r²SCAN predicts that Ag4SeF2 [Fdd2] has a calculated density of 7.27 g/cm³.

r²SCAN predicts that TaU₂S₆ [P2₁/c] has a valence-band separation E_v1 − E_v2 within the VBM spin channel of 0.00 eV.

r²SCAN gives In₅Fe₂Sc₄ [P2/m] a V_zz(Fe) of 2.57 ×10²¹ V/m² and an asymmetry parameter of the electric field gradient at Fe of 0.55.

r²SCAN gives TiV3W4 [Pmmm] an incompressibility of 241 GPa.

r²SCAN gives Ga₅Pt₂Ba [Immm] a G of 41.6 GPa, a modulus of elasticity in tension of 105 GPa, a Poisson's ratio of 0.26, a calculated density of 9.13 g/cm³, a K of 71.0 GPa and an A_U of 0.19.

r2SCAN+U predicts that CsVS₂O₈ [P3̄] has a second-order elastic constant C11 of 73.6 GPa, a second-order elastic constant C12 of 9.8 GPa, a second-order elastic constant C13 of 18.5 GPa, a second-order elastic constant C33 of 36.8 GPa, a second-order elastic constant C44 of 22.6 GPa and a second-order elastic constant C14 of -3.2 GPa.

r²SCAN gives TlSc [P4/mmm] a minimum Sc–Tl interatomic distance of 3.15 angstrom.

r2SCAN+rVV10 predicts that SnTiS₄ [C2/m] has an interband ε_2 at 0.5 eV of 0.02, an interband ε_2 at 0.75 eV of 0.16, an interband ε_2 at 1 eV of 1.2, an interband ε_2 at 1.25 eV of 8.0, an interband ε_2 at 1.5 eV of 9.0 and an interband ε_2 at 2 eV of 8.9.